- SrFe2In3 (Cmcm): r2SCAN Sr 4d PDOS at EF (states/eV/Sr atom) 0.28, Fe 3d PDOS at EF (states/eV/Fe atom) 0.94, In 5s PDOS at EF (states/eV/In atom) 0.022, In 5p PDOS at EF (states/eV/In atom) 0.20
- RuScY2 (Imm2, No. 44): r2SCAN Y 4d PDOS at EF (states/eV/Y atom) 0.88, Sc 3d PDOS at EF (states/eV/Sc atom) 0.91, Ru 4d PDOS at EF (states/eV/Ru atom) 0.26
- SnAu4La2Ge3 (P-4m2, No. 115): r2SCAN Ge 4p PDOS at EF (states/eV/Ge atom) 0.37
- AlRh4Mg3Y16 (R3m, No. 160): r2SCAN Y 4d PDOS at EF (states/eV/Y atom) 0.83, Rh 4d PDOS at EF (states/eV/Rh atom) 0.16, Al 3p PDOS at EF (states/eV/Al atom) 0.34